Simulation summary

Si + Mo system (two neutral atoms in free space), spin-polarized (unrestricted), lowest state found by scalar-relativistic CCSD(T) (remark: unlike r2SCAN's) → net number of unpaired electrons at 0.25 Å 0.00, net number of unpaired electrons at 0.3 Å 0.00, net number of unpaired electrons at 0.35 Å 0.00, net number of unpaired electrons at 1.8 Å 2
an isolated pair of neutral Sr and Sn atoms, lowest electronic state found, spin-unrestricted by scalar-relativistic CCSD(T) (remark: unlike r2SCAN's) → net number of unpaired electrons at 0.7 Å 0.00